{"compound": "W₇V₂", "space_group": "P3̄m1, trigonal", "system": "(101̄0)-oriented surface, 3.8 Å thick film", "method": "HSE06", "work function [eV]": 4.25}
{"compound": "CeSrI₄", "space_group": "C2/c, monoclinic", "system": "(100)-oriented surface, 4.2 Å thick film", "method": "r2SCAN", "magnetic moment per atom [Bohr magnetons per atom]": 0.33}
{"compound": "ordered Hf₂Ge₀.₅Si₀.₅", "space_group": "I422, tetragonal", "system": "(100)-oriented surface, 9.8 Å thick film", "method": "r2SCAN", "surface energy per unit area [J m⁻²]": 2.70}
{"compound": "Ba₂SI₂", "space_group": "C2/m, monoclinic", "method": "PET-OMAD-S+D3(BJ) (machine-learned potential)", "cell volume per atom [Å^3/atom]": 38.8}
{"compound": "L12 Co₃Ta", "system": "As_Ta center, 1 out of 8", "method": "HSE06", "remark": "doubtful: it includes the strain energy of another functional's geometry", "energy of substitution [eV]": 1.19}
{"compound": "Nb2NiSi2", "space_group": "C2/m", "method": "PBEsol", "cell volume per atom [Å^3/atom]": 14.0}
{"compound": "NiAsO₄", "space_group": "I4₁md, tetragonal", "method": "r2SCAN", "remark": "doubtful: the gap is so narrow that the bands may be crossed or inverted", "calculated electronic band gap [eV]": 0.03}
{"compound": "Ga₇N₃P₄", "space_group": "Cm, monoclinic", "system": "Si_Ga center (site 4 of 7), 1 out of 21", "method": "r2SCAN", "energy of substitution [eV]": -0.06}
{"compound": "InSrB₂O₆", "space_group": "R3̄, rhombohedral", "system": "Cd_In center, 1 out of 4", "method": "PET-OMat-S (machine-learned potential)", "energy of substitution [eV]": 2.63}
{"compound": "BaLaPd2Sb2", "space_group": "P-3m1", "system": "(11-20) surface, 6.8 Å film", "method": "HSE06", "density of electronic states g(E) within roughly 0.2 eV on either side of the Fermi level [states/eV per atom]": 0.622}
{"compound": "Ga₂V₃TaC₂", "space_group": "P3m1, trigonal", "system": "Fe_V center (site 1 of 3), with 16.7% iron", "method": "LAK", "density of electronic states g(E) within roughly 0.4 eV on either side of the Fermi level [states/eV per atom]": 0.474, "DOS spin polarization near EF [%]": -6.83, "max. atomic spin moment ms [μ_B]": 2.380}
{"compound": "In₄ZnP₄S", "space_group": "R3m, rhombohedral", "system": "(112̄0)-oriented surface, 8.2 Å thick film", "method": "WC", "calculated electronic band gap [eV]": 1.40}